Simulation summary

TiRhCuIn (space group #216) by r2SCAN meta-GGA -> bulk elastic modulus 162 GPa
DyZnIn (space group #194) by r2SCAN meta-GGA -> bulk elastic modulus 72 GPa
ZnNbF6 (space group #2) by r2SCAN meta-GGA -> bulk elastic modulus 20 GPa
BaP (space group #61) by r²SCAN+rVV10 -> bulk elastic modulus 39 GPa
Ca5Au2In (space group I4/mcm) by r2SCAN meta-GGA -> bulk elastic modulus 37 GPa
Ca2SnS4 (space group #65) by r²SCAN+rVV10 -> bulk elastic modulus 48 GPa
Y2Nb3Ge4 (space group #62) by r2SCAN meta-GGA -> bulk elastic modulus 135 GPa
Sc4BiSbTe2 (space group #10) by r²SCAN+rVV10 -> bulk elastic modulus 68 GPa
IrPdZnAl (space group #99) by r2SCAN meta-GGA -> bulk elastic modulus 199 GPa
Mo2Mn3Co (space group #166) by r2SCAN meta-GGA -> bulk elastic modulus 168 GPa
Sc2ZnAs (space group #38) by r2SCAN meta-GGA -> bulk elastic modulus 92 GPa
Sc2MgRh3 (space group #164) by r2SCAN meta-GGA -> bulk elastic modulus 143 GPa
CoIn3 (space group P42/mnm) by r2SCAN meta-GGA -> bulk elastic modulus 83 GPa
Ag7NbS6 (space group #7) by r2SCAN meta-GGA -> bulk elastic modulus 29 GPa
MgBeTe2 (space group Pmn21) by r²SCAN+rVV10 -> bulk elastic modulus 47 GPa
Cr3Al8 (space group #12) by r2SCAN meta-GGA -> bulk elastic modulus 98 GPa